First-principles data

[DFT (PBEsol)] LaBaNaBr6 (#143) (remark: doubtful): directionally averaged hole effective mass (harmonic mean) = 0.817 m_e
[DFT (PBEsol)] InRu4Zr5 (#123): lowest optical phonon frequency at Γ (imaginary shown as negative) = 49.51 cm-1
[r2SCAN meta-GGA] Rh8W3Mo (#8), ordered, space group Imm2: lattice parameter a = 5.505 Å, lattice constant b = 8.747 Å, c-axis lattice parameter = 7.230 Å, density = 14.29 g/cc, avg. NN distance rNN = 2.693 Å
[HSE06 hybrid DFT] CaLiGa3 (I-4m2), -1.5% uniaxial strain along [100]: V/N = 19.6 A^3/atom
[r2SCAN meta-GGA] HgZn2CdS4 (#82), constrained to the CdZn2HgSe4 lattice: directionally averaged hole effective mass (harmonic mean) = 0.365 m_e
[WC] Ga5NAs3Bi (#160) (remark: doubtful: it includes the strain energy of another functional's geometry): formation energy from the elements = -0.08 eV/atom
[HSE06 hybrid DFT] Pt2Nb (#227): formation energy from the elements = -0.35 eV/atom
[PET-MAD-S 1.6+D3(BJ) (machine-learned potential)] Sc5C3N (#186): C44 = 77.80 GPa, Poisson's ratio νH in the Hill approximation = 0.303, polycrystalline P-wave velocity = 7.618 km/s, vt (polycrystal) = 4.051 km/s, Debye temperature derived from elastic moduli = 541.9 K
[MEAM (force field)] Pd2Ti (#139), under uniaxial strain of +1.5% in the [100] direction: V/N = 15.1 A^3/atom
[SCAN+rVV10] InBa2O4 (#139): V/N = 16.7 A^3/atom
[r2SCAN meta-GGA] Nb2CoIrPt8 (P-4m2) (remark: doubtful: two programs disagree under PBEsol): density of states within about 0.4 eV of the Fermi energy = 0.851 states/eV per atom, highest spin magnetic moment among all atomic sites = 2.220 μ_B
[r2SCAN meta-GGA] CdPbSTe (#160): calculated smallest valence-to-conduction band gap at the same k-point = 0.721 eV